Calculated properties

An ordered monolayer of the thiol C12H26S (R-SH → RS* + H*, R = dodecyl, H* on a surface anion) on bare anatase TiO2(101) (2.58 molecules per nm², 1 per cell) was studied in BEEF-vdW on rev-vdW-DF2 geometries (remark: not checked against measurements; protons moved, so the layer isn't quite the equation's product), where its monolayer formation energy per molecule from the uncoated substrate and the vapor (negative values favorable) equals -1.35 eV.
Within BEEF-vdW on rev-vdW-DF2 geometries, an ordered monolayer of the phosphonic acid C6H7O3P (R-PO(OH)2 → RPO3* + H2, R = phenyl) on bare Cu(100) (5.26 molecules per nm², 2 per cell) (remark: not checked against measurements) is found to have a monolayer formation energy per molecule from the uncoated substrate and the vapor (negative values favorable) of 0.18 eV and a surface work function prior to functionalisation of 4.74 eV.
Within BEEF-vdW on rev-vdW-DF2 geometries, an ordered monolayer of the carboxylic acid C11H5F17O2 (R-COOH → RCOO* + H*, R = 1H,1H,2H,2H-perfluorodecyl, H* on a surface anion) on clean Cu$_{2}$O(111) surface (areal density 3.23 nm⁻², 1-molecule supercell) (remark: not checked against measurements; a non-stoichiometric surface may be more stable; includes a rearrangement of the surface) is found to have a monolayer formation energy per molecule from the uncoated substrate and the vapor (negative values favorable) of -2.25 eV.
An ordered monolayer of the carboxylic acid C7H6O2 (R-COOH → RCOO* + H*, R = phenyl, H* on a surface anion) on bare monoclinic HfO$_{2}$(-111) substrate (areal density 2.29 nm⁻², 1-molecule supercell) was studied in optB88-vdW on rev-vdW-DF2 geometries (remark: not checked against measurements), where its monolayer formation energy per molecule from the uncoated substrate and the vapor (negative values favorable) equals -2.89 eV.
Within BEEF-vdW on rev-vdW-DF2 geometries, an ordered monolayer of the aminosilane C6H17NSi (O-H* + R-SiMe2(NMe2) → O-SiMe2R* + HNMe2, R = ethyl) on (0001) face of α-quartz (SiO$_{2}$) carrying 9.7 geminal silanol groups per square nanometre (areal density 2.44 nm⁻², 2-molecule supercell) (remark: not checked against measurements) is found to have a monolayer formation energy per molecule from the uncoated substrate and the vapor (negative values favorable) of -0.76 eV.
Within r²SCAN+rVV10 on rev-vdW-DF2 geometries, an ordered monolayer of the thiol C12H26S (R-SH → RS* + ½ H2, R = dodecyl) on bare Ta(110) (4.35 molecules per nm², 1 per cell) (remark: not checked against measurements) is found to have a monolayer formation energy per molecule from the uncoated substrate and the vapor (negative values favorable) of -3.96 eV and a surface work function prior to functionalisation of 5.01 eV.
Within r²SCAN+rVV10 on rev-vdW-DF2 geometries, an ordered monolayer of the alkyne C14H26 (R-C≡CH → RCC* + ½ H2, R = dodecyl) on pristine Co(0001) (areal density 3.81 nm⁻², 1-molecule supercell) (remark: not checked against measurements) is found to have a monolayer formation energy per molecule from the uncoated substrate and the vapor (negative values favorable) of -2.96 eV and a surface work function prior to functionalisation of 5.12 eV.
An ordered monolayer of the alkyne C20H38 (R-C≡CH → RCC* + ½ H2, R = octadecyl) on bare Au(111) (5.49 molecules per nm², 2 per cell) was studied in rev-vdW-DF2 (remark: not checked against measurements; without the herringbone reconstruction), where its monolayer formation energy per molecule from the uncoated substrate and the vapor (negative values favorable) equals -1.27 eV, its area-normalized reaction energy with respect to the uncoated substrate and the vapor (negative values favorable) equals -7.0 eV/nm² and its surface work function prior to functionalisation equals 5.47 eV.
Within rev-vdW-DF2, an ordered monolayer of the alkyne C6H10 (Si-H* + R-C≡CH → Si-CH=CHR*, R = butyl) on H-terminated Si(111) (one H per surface Si atom) (areal density 3.91 nm⁻², 2-molecule supercell) (remark: not checked against measurements) is found to have a monolayer formation energy per molecule from the uncoated substrate and the vapor (negative values favorable) of -2.32 eV and an area-normalized reaction energy with respect to the uncoated substrate and the vapor (negative values favorable) of -9.1 eV/nm².
An ordered monolayer of the thiol C18H38S (R-SH → RS* + ½ H2, R = octadecyl) on bare Pt(111) (4.28 molecules per nm², 2 per cell) was studied in BEEF-vdW on rev-vdW-DF2 geometries (remark: not checked against measurements), where its monolayer formation energy per molecule from the uncoated substrate and the vapor (negative values favorable) equals -2.21 eV and its surface work function prior to functionalisation equals 5.92 eV.
An ordered monolayer of the thiol C6H5F9S (R-SH → RS* + H*, R = 1H,1H,2H,2H-perfluorohexyl, H* on a surface anion) on bare monoclinic WO$_{3}$(001) substrate (areal density 1.84 nm⁻², 1-molecule supercell) was studied in rev-vdW-DF2 (remark: not checked against measurements; protons moved, so the layer isn't quite the equation's product), where its monolayer formation energy per molecule from the uncoated substrate and the vapor (negative values favorable) equals -1.31 eV and its area-normalized reaction energy with respect to the uncoated substrate and the vapor (negative values favorable) equals -2.4 eV/nm².
An ordered monolayer of the thiol C12H26S (R-SH → RS* + H*, R = dodecyl, H* on a surface anion) on clean GaN(10-10) surface (areal density 4.06 nm⁻², 2-molecule supercell) was studied in rev-vdW-DF2 (remark: not checked against measurements), where its monolayer formation energy per molecule from the uncoated substrate and the vapor (negative values favorable) equals -3.66 eV and its area-normalized reaction energy with respect to the uncoated substrate and the vapor (negative values favorable) equals -14.8 eV/nm².